| Compound | Case | Functional | Remark | Result |
|---|---|---|---|---|
| amorphous SiO2 with 4.1 OH per nm² | reaction O-SiH2Me* + H2O → O-SiHMe(OH)* + H2 (co-reactant's ligand exchange; following O-H* + SiH3Me → O-SiH2Me* + H2; the grafted Si is bonded to one O of the surface), 1.45 nm² cell | transition-state theory on r2SCAN+rVV10 | this method missed its lab check on barriers; one patch of a glass that a learned potential made | log10 of the rate of crossing the barrier in s⁻¹ (from the gas at 1 Torr, per free site, 100 °C) -5.9; log10 of the rate of crossing the barrier in s⁻¹ (from the gas at 1 Torr, per free site, 200 °C) -4.6; log10 of the rate of crossing the barrier in s⁻¹ (from the gas at 1 Torr, per free site, 300 °C) -3.8; log10 of the rate of crossing the barrier in s⁻¹ (from the gas at 1 Torr, per free site, 400 °C) -3.2; log10 of the rate constant of crossing the barrier in s⁻¹ (from the adsorbed state, 100 °C) -3.7; log10 of the rate constant of crossing the barrier in s⁻¹ (from the adsorbed state, 200 °C) -0.7 |
| Ge(100)-(2×1), with one I on each dimer atom | etch step (*Ge)2(*GeI)GeI + HF(g) → (*Ge)2GeIF + *GeHI (HF breaking the Ge-Ge dimer bond), 1.28 nm² cell | transition-state theory on RPBE//r2SCAN+rVV10 | r2SCAN+rVV10 missed its lab check on barriers; a lower path may exist | log10 of the rate of crossing the barrier in s⁻¹ (from the gas at 1 Torr, per free site, 25 °C) -37.2; log10 of the rate of crossing the barrier in s⁻¹ (from the gas at 1 Torr, per free site, 250 °C) -20.0; log10 of the rate of crossing the barrier in s⁻¹ (from the gas at 1 Torr, per free site, 600 °C) -10.7 |
| dimerized Si(100)-(2×1) with one terminal Si-Br bond per dimer atom | etch step (*Si)2(*SiBr)SiBr + NH3(g) → (*Si)2(*SiBr)Si(NH2) + HBr(g) (NH3 replacing Br), cell area 1.18 nm² | transition-state theory on RPBE//r2SCAN+rVV10 | r2SCAN+rVV10 missed its lab check on barriers; this method's largest rise lies between other states | log10 of the rate of crossing the barrier in s⁻¹ (from the gas at 1 Torr, per free site, 25 °C) -6.2; log10 of the rate of crossing the barrier in s⁻¹ (from the gas at 1 Torr, per free site, 250 °C) -2.6; log10 of the rate of crossing the barrier in s⁻¹ (from the gas at 1 Torr, per free site, 600 °C) -0.5 |